Simulation summary

Crystal	Space group	Case	Theory	Remark	Result	experiment
transition state for the gas-phase ligand-exchange reaction Ti(CH$_3$)Cl$_3$ + SiH$_2$I$_2$ → Ti(CH$_3$)Cl$_2$I + SiH$_2$ClI	-	singlet path	ωB97X-D3(BJ)	-	abs(ν$_{imag}$) 111 cm-1; Σq_Hirshfeld (atoms of reactant 1) -0.03 e	-
second transition state in the aqueous oxidation of the Si-H bond of SiH(SiH3)2-H (a cluster model of silicon) by HO2⁻	-	4 further explicit waters, etchant at 1 mol/L, multistep oxidation; at this point: H-O forms, Si-H breaks and O-O breaks	B3LYP-D4/C-PCM	-	distance between the central Si and the leaving H 1.620 Å; magnitude of the unstable-mode frequency 640 cm-1	-
gas-phase formation of SiClI(CH$_3$)$_2$ and CH$_4$ from SiCl(CH$_3$)$_3$ and HI by protonolysis	-	-	CCSD(T)//ωB97X-D3(BJ)	the same calculation in ωB97M-V missed its lab check on activation energies; its basis overbinds saddles with such heavy atoms, so the barrier is probably too low	enthalpy of the singlet transition state relative to the separated reactants at 298 K 154.0 kJ mol⁻¹	-
NH$_3$-mediated hydrolytic cleavage of the Si–Si bond of the silicon model cluster SiF$_3$-SiH$_3$ in water	-	3 further explicit waters, etchant at 1 mol/L, associative path	B3LYP-D4/C-PCM	this method missed its lab check	increase in Gibbs energy at 25 °C across the pair of points setting the barrier in ωB97M-V 90.2 kJ mol⁻¹	-
phosphorus-doped 2H-MoSe$_2$ (P63/mmc) at a doping level of 3.2×10²⁰ atoms/cm³ (1% Se-site substitution)	-	bulk layered crystal, periodic array of neutral dopants, at the undoped r2SCAN+rVV10 lattice, no spin-orbit coupling	r2SCAN on r2SCAN+rVV10 geometries	the same calculation in HSE06 missed its lab check; the mass is rough, as the band is strongly mixed	hole optical effective mass 1.08 m_e; ħω_p 0.643 eV	-
Al(CH3)2Cl adsorbed on Al/Cu-terminated θ-CuAl2(101)	-	-	detailed balance with unit sticking on r2SCAN+rVV10//rev-vdW-DF2	the same calculation in rev-vdW-DF2 missed its lab check on binding energies	desorption rate constant at 200 °C, log10(k/s⁻¹) 1.8; desorption rate constant at 300 °C, log10(k/s⁻¹) 4.4; desorption rate constant at 400 °C, log10(k/s⁻¹) 6.2	-
amorphous SiO2 with 4.1 OH per nm²	-	band of the Si-O stretch of O bonded to Hf and Si (mixed with the antisymmetric Hf-O stretch of O bonded to Hf and Si; the lower in wavenumber of 2 such; one mode per cell) at the reacting site before the step (O)2HfCl2* + H2O → (O)2HfCl(OH)* + HCl (earlier: HfCl4 binds at O-H and loses Cl as HCl, then the grafted group loses Cl as HCl to another O-H), 1.5 nm² cell	DFT-PBEsol	not checked against measurements; one small patch, and a learned potential made the glass; rough, from few k-points	integrated IR absorption intensity per cell, summed over both in-plane polarisations 1200 km/mol	-
ZnSe	F$\bar{4}$3m	-	RPBE	-	unit cell dimension a 5.811 Å	a = 5.667 Å (zinc blende, 300 K)
wet-etch step in which HF in water breaks the Si-N bond of the SiCN cluster model SiF$_3$-NHSi(CH$_3$)$_3$	-	3 further explicit waters, etchant at 1 mol/L, associative path	ωB97M-V/SMD//B3LYP-D4	this method missed its lab check	electronic energy of the reactant complex relative to the isolated reactants -20.5 kJ mol⁻¹; electronic energy of the first transition state (Si–F bond formation with 2 hydrogen transfers) with respect to the isolated reactants -18.0 kJ mol⁻¹; electronic energy of INT1 (adduct) relative to the isolated reactants -57.9 kJ mol⁻¹; electronic energy of the second saddle point (H transfer) relative to the separated-reactant asymptote -56.3 kJ mol⁻¹; electronic energy ΔE of intermediate 2 (adduct) referenced to the free reactants -88.5 kJ mol⁻¹; electronic energy of TS3 (Si–O bond formation) relative to separated reactants -83.8 kJ mol⁻¹	-
diamond-cubic Ge	Fd-3m	C on Ge's site next to P on Ge's site, net spin 0 μB at charge +1 and 1 μB at charge 0	HISS	a lower electronic state was found; the pair isn't bound at some charges; from an extrapolated curve; such values missed their lab check	E(q = 0, R$_{eq}$ of q = +1) − E(q = 0, R$_{eq}$ of q = 0) 0.83 eV	-
amorphous In-Ga oxide (In:Ga = 3:1)	-	O atom (bonded to 3 In at 2.10 to 2.16 Å), defect-free, quenched sample 6	LAK on r2SCAN geometries	such values missed their lab check; a learned potential made the glass	¹⁷O quadrupolar coupling constant C_Q 3.67 MHz	-
β-Ga$_2$O$_3$(010), hydroxylated, terminal OH 5.8 nm⁻², bridging OH 5.8 nm⁻²	-	reaction O-SnMe(NMe2)2* + H2O → O-SnMe(NMe2)(OH)* + HNMe2 (co-reactant's ligand exchange; following O-H* + SnMe(NMe2)3 → O-SnMe(NMe2)2* + HNMe2; the grafted Sn is bonded to one O and one OH of the surface), 1.37 nm² cell	transition-state theory on rev-vdW-DF2//r2SCAN+rVV10	r2SCAN+rVV10 missed its lab check on barriers; a higher saddle may lie on the way; the barrier may be largely the molecule's release from another site	log10 of the rate constant in s⁻¹ from the adsorbed state at 300 °C 7.1; log10 of the rate constant in s⁻¹ from the adsorbed state at 400 °C 7.9	-